formula & symmetry & method & volume per atom [Å³ per atom] \\
\hline
Cl2 Cs1 F1 & R3m & r2SCAN+rVV10 & 26.5 \\